Relaxed structures from a DFT study of the reaction N-SiH2Cl* + NH3 + NH3 → N-SiH2(NH2)* + NH3·HCl (co-reactant's ligand exchange; following N-H* + SiH2Cl2 → N-SiH2Cl* + HCl; the grafted Si is bonded to one NH of the surface) on β-Si3N4(0001) with 6.0 NH2 and 6.0 NH per nm²

They can include metastable forms and reference structures, such as a clean host or a free molecule. Learned potentials proposed many of the starting structures, and made any amorphous part.

A slab (H48N70Si46), relaxed in r2SCAN+rVV10 with the first 60 atoms held:
164
Lattice="13.1581 0 0 -6.5791 11.3953 0 0 0 25" pbc="T T F"
H 10.907 0.976 6
H 6.859 1.361 6
H 1.971 1.461 6
H 4.328 4.775 6
H 0.28 5.159 6
H 8.55 5.26 6
H -2.251 8.573 6
H 6.859 8.958 6
H 1.971 9.058 6
H 4.546 1.866 6.36
H -0.657 2.727 6.36
H 9.268 3.005 6.359
H -2.033 5.664 6.36
H 5.922 6.525 6.36
H 2.69 6.803 6.359
H 4.546 9.463 6.36
H -0.657 10.323 6.36
H -3.89 10.602 6.359
N 8.772 0 7.197
Si 10.487 0.212 7.197
Si 7.731 1.378 7.197
Si 1.52 2.207 7.197
N -0.203 2.392 7.197
N 4.609 2.426 7.197
N 8.752 2.779 7.197
N 2.193 3.798 7.197
Si 3.908 4.011 7.197
Si 1.152 5.177 7.197
Si 8.099 6.006 7.197
N -1.97 6.225 7.197
N 6.376 6.19 7.197
N 2.173 6.577 7.197
N -4.386 7.597 7.197
Si -2.672 7.809 7.197
Si 7.731 8.975 7.197
Si 1.52 9.804 7.197
N -0.203 9.989 7.197
N 4.609 10.023 7.197
N -4.406 10.375 7.197
N 4.386 0 8.649
N 10.985 1.02 8.649
N 1.97 1.372 8.649
N 6.782 1.406 8.649
Si 5.059 1.591 8.649
Si -1.152 2.42 8.649
Si 9.251 3.586 8.649
N -2.193 3.798 8.649
N 4.406 4.818 8.649
N 0.203 5.205 8.649
N 8.549 5.171 8.649
Si -1.52 5.39 8.649
Si 5.427 6.218 8.649
Si 2.672 7.384 8.649
N 4.386 7.597 8.649
N -2.173 8.617 8.649
N 1.97 8.969 8.649
N 6.782 9.003 8.649
Si 5.059 9.188 8.649
Si -1.152 10.017 8.649
Si -3.908 11.183 8.649
N 8.772 0 10.131
Si 10.492 0.201 10.103
Si 7.737 1.39 10.105
Si 1.504 2.208 10.102
N -0.22 2.391 10.096
N 4.62 2.412 10.096
N 8.758 2.793 10.094
N 2.193 3.798 10.131
Si 3.915 3.997 10.102
Si 1.159 5.189 10.102
Si 8.084 6.006 10.102
N -1.962 6.213 10.094
N 6.36 6.19 10.095
N 2.181 6.591 10.095
N 8.769 7.597 10.129
Si -2.669 7.797 10.101
Si 7.737 8.987 10.102
Si 1.508 9.805 10.102
N -0.218 9.989 10.096
N 4.617 10.011 10.095
N -4.4 10.389 10.095
Si -1.171 10.005 11.548
N 10.984 1.003 11.558
N 1.95 1.377 11.556
N 6.8 1.412 11.561
Si 5.081 1.585 11.558
Si -1.166 2.407 11.558
Si 9.245 3.602 11.555
N -2.193 3.799 11.648
N 4.411 4.802 11.556
N 0.216 5.22 11.556
N 8.534 5.178 11.556
Si -1.505 5.385 11.555
Si 5.417 6.207 11.556
Si 2.669 7.401 11.554
N -2.18 8.602 11.555
N 1.955 8.975 11.556
N 6.795 9.017 11.557
Si 5.075 9.187 11.557
Si -3.915 11.2 11.555
N 4.383 0.001 11.651
N 4.388 7.599 11.652
N -0.156 2.422 12.936
N 4.554 2.451 12.933
N 8.749 2.73 12.934
N 6.424 6.218 12.938
N -2.014 6.253 12.937
N 2.186 6.513 12.936
N -0.157 9.997 12.921
N 4.561 10.058 12.936
N -4.41 10.324 12.938
Si 10.473 0.236 13.029
Si 7.727 1.369 13.04
Si 1.537 2.208 13.019
Si 3.895 4.024 13.017
Si 1.142 5.158 13.019
Si 8.119 6.006 13.023
Si -2.683 7.822 13.018
Si 7.72 8.961 13.022
Si 1.535 9.802 13.024
N 2.192 3.798 13.184
N -4.387 7.6 13.187
N 2.187 11.388 13.201
H 4.144 1.824 13.623
H 9.49 2.705 13.634
H -0.501 3.091 13.624
H -2.428 5.621 13.622
H 2.961 6.434 13.596
H 6.081 6.892 13.621
H 4.213 9.422 13.648
H -3.665 10.308 13.632
H -0.622 10.393 13.726
N 10.911 1.153 14.421
N 2.098 1.376 14.43
N 4.338 4.929 14.422
N 0.146 5.1 14.429
N 8.68 5.177 14.43
H 1.78 7.939 14.354
N -2.226 8.702 14.444
N 1.98 8.932 14.438
N 6.721 8.893 14.431
N 6.85 1.517 14.519
H 6.171 2.269 14.493
H 1.756 0.437 14.575
H 11.892 1.349 14.56
H 8.368 4.229 14.584
H 5.317 5.137 14.557
H -0.527 5.841 14.559
H 6.077 9.652 14.599
H -1.244 8.731 14.682
H 6.39 0.696 14.889
H 10.47 0.852 15.278
H 2.036 1.921 15.278
H 3.906 4.615 15.279
H 0.642 4.896 15.286
H 8.644 5.719 15.282
H -2.766 8.437 15.257
H 7.202 8.627 15.279
Si 2.324 9.532 16.003
H 3.732 10.033 16.026
H 7.87 0.289 16.156
N 1.226 10.745 16.535
H 2.213 8.408 16.971
H 0.99 10.777 17.515
